## isolated neutral Se–Lu atom pair, lowest-energy spin-unrestricted solution found
scalar-relativistic r²SCAN results
remark: spin-contaminated, so the true ground state's may differ
net number of unpaired spins at a separation of 1.3 Å: 1

## isolated neutral N–K atom pair, lowest-energy spin-unrestricted solution found
scalar-relativistic Hartree-Fock results
remark: unlike r2SCAN's
net number of unpaired spins at a separation of 0.15 Å: 0.00
net number of unpaired spins at a separation of 0.2 Å: 0.00
net number of unpaired spins at a separation of 0.25 Å: 0.00
net number of unpaired spins at a separation of 0.3 Å: 0.00

## isolated neutral Ca–V atom pair, lowest-energy spin-unrestricted solution found
scalar-relativistic LDA results
remark: unlike r2SCAN's
net number of unpaired spins at a separation of 1.5 Å: 3

## isolated neutral Mg–Cd atom pair, lowest-energy spin-unrestricted solution found
scalar-relativistic ωB97M-V results
remark: unlike r2SCAN's
net number of unpaired spins at a separation of 0.45 Å: 0.00
net number of unpaired spins at a separation of 0.8 Å: 0.00
net number of unpaired spins at a separation of 1.5 Å: 0.00
net number of unpaired spins at a separation of 1.6 Å: 0.00

## isolated neutral Kr–Sr atom pair, lowest-energy spin-unrestricted solution found
scalar-relativistic r²SCAN results
net number of unpaired spins at a separation of 2.2 Å: 0.00
net number of unpaired spins at a separation of 2.4 Å: 0.00
net number of unpaired spins at a separation of 2.6 Å: 0.00
net number of unpaired spins at a separation of 2.8 Å: 0.00
net number of unpaired spins at a separation of 3 Å: 0.00
net number of unpaired spins at a separation of 3.25 Å: 0.00

## an isolated pair of neutral Ca and Fe atoms, lowest electronic state found, spin-unrestricted
scalar-relativistic r²SCAN results
net number of unpaired spins at a separation of 1.1 Å: 0.00
net number of unpaired spins at a separation of 1.2 Å: 0.00
net number of unpaired spins at a separation of 1.3 Å: 0.00
net number of unpaired spins at a separation of 1.4 Å: 2
net number of unpaired spins at a separation of 1.5 Å: 2
net number of unpaired spins at a separation of 1.6 Å: 2

## an isolated pair of neutral Se and Y atoms, lowest electronic state found, spin-unrestricted
scalar-relativistic MP2 results
remark: unlike r2SCAN's
net number of unpaired spins at a separation of 1.4 Å: 1
net number of unpaired spins at a separation of 1.5 Å: 1

## an isolated pair of neutral Be and Fe atoms, lowest electronic state found, spin-unrestricted
scalar-relativistic r²SCAN results
net number of unpaired spins at a separation of 0.35 Å: 0.00
net number of unpaired spins at a separation of 0.4 Å: 0.00
net number of unpaired spins at a separation of 0.45 Å: 0.00
net number of unpaired spins at a separation of 0.5 Å: 0.00
net number of unpaired spins at a separation of 0.6 Å: 0.00
net number of unpaired spins at a separation of 0.7 Å: 0.00

## isolated neutral Ti–Ni atom pair, lowest-energy spin-unrestricted solution found
scalar-relativistic r²SCAN results
net number of unpaired spins at a separation of 1.4 Å: 2
net number of unpaired spins at a separation of 1.5 Å: 2
net number of unpaired spins at a separation of 1.6 Å: 2
net number of unpaired spins at a separation of 1.8 Å: 2

## an isolated pair of neutral Co and As atoms, lowest electronic state found, spin-unrestricted
scalar-relativistic PBE0 results
remark: unlike r2SCAN's
net number of unpaired spins at a separation of 0.45 Å: 0.00

## isolated neutral Ni–Te atom pair, lowest-energy spin-unrestricted solution found
scalar-relativistic r²SCAN results
remark: spin-contaminated, so the true ground state's may differ
net number of unpaired spins at a separation of 0.35 Å: 0.00

## an isolated pair of neutral Sc and Cu atoms, lowest electronic state found, spin-unrestricted
scalar-relativistic r²SCAN results
net number of unpaired spins at a separation of 0.2 Å: 4
net number of unpaired spins at a separation of 0.25 Å: 2
net number of unpaired spins at a separation of 0.3 Å: 2
net number of unpaired spins at a separation of 0.4 Å: 0.00
net number of unpaired spins at a separation of 0.45 Å: 0.00
net number of unpaired spins at a separation of 0.5 Å: 2